Computed values

compound	symmetry	functional	interband ε$_2$ at 0.5 eV	interband ε$_2$ at 0.75 eV	interband ε$_2$ at 1 eV	interband ε$_2$ at 1.25 eV	interband ε$_2$ at 1.5 eV	interband ε$_2$ at 2 eV
CrTiB	C2/m, monoclinic	r2SCAN	57	34	34	29	26	26